DFT results

r2SCAN predicts that tetragonal TaRh3Ga2 (P4/mmm, #123) has a mean Ta Bader volume of 13.9 Å3, a mean Rh Bader volume of 16.6 Å3 and a mean Ga Bader volume of 10.7 Å3.

r2SCAN gives tetragonal MnAu4 (I4/m, #87) a mean Mn Bader volume of 11.1 Å3 and a mean Au Bader volume of 18.6 Å3.

r2SCAN gives LaScAl4 (R-3m) a mean La Bader volume of 22.9 Å3, a mean Sc Bader volume of 13.9 Å3 and a mean Al Bader volume of 21.4 Å3.

r2SCAN+rVV10 gives triclinic Rb2AuSbBr6 (P1, #1) a mean Rb Bader volume of 30.4 Å3, a mean Au Bader volume of 30.0 Å3, a mean Sb Bader volume of 20.8 Å3 and a mean Br Bader volume of 39.8 Å3.

r2SCAN+rVV10 predicts that monoclinic Rb3Au3Cl8 (C2/c, #15) has a mean Rb Bader volume of 28.0 Å3, a mean Au Bader volume of 22.2 Å3 and a mean Cl Bader volume of 29.3 Å3.

r2SCAN predicts that cubic Nb4Ga2C (Fd-3m, #227) has a mean Nb Bader volume of 15.0 Å3, a mean Ga Bader volume of 16.9 Å3 and a mean C Bader volume of 12.3 Å3.

r2SCAN+rVV10 predicts that orthorhombic Ca3Bi2O (Cmcm, #63) has a mean Ca Bader volume of 14.8 Å3, a mean Bi Bader volume of 47.9 Å3 and a mean O Bader volume of 17.9 Å3.

r2SCAN predicts that orthorhombic Ca8Ga2Al (Immm, #71) has a mean Ca Bader volume of 18.7 Å3, a mean Ga Bader volume of 60.6 Å3 and a mean Al Bader volume of 64.5 Å3.

r2SCAN gives rhombohedral Ba12Ag6Au (R-3, #148) a mean Ba Bader volume of 41.0 Å3, a mean Ag Bader volume of 57.3 Å3 and a mean Au Bader volume of 55.7 Å3.

r2SCAN+rVV10 predicts that hexagonal CaGa2Sb2 (P63/mmc, #194) has a mean Ca Bader volume of 15.3 Å3, a mean Ga Bader volume of 21.4 Å3 and a mean Sb Bader volume of 39.7 Å3.

r2SCAN+rVV10 predicts that monoclinic C18H32CdN6O8 (C2, #5) has a mean N Bader volume of 13.0 Å3, a mean H Bader volume of 5.7 Å3, a mean Cd Bader volume of 15.7 Å3, a mean C Bader volume of 7.2 Å3 and a mean O Bader volume of 17.5 Å3.

r2SCAN+U gives monoclinic CaCu3(P2O7)2 (P21/c, #14) a mean Ca Bader volume of 13.1 Å3, a mean Cu Bader volume of 9.0 Å3, a mean P Bader volume of 2.8 Å3 and a mean O Bader volume of 13.9 Å3.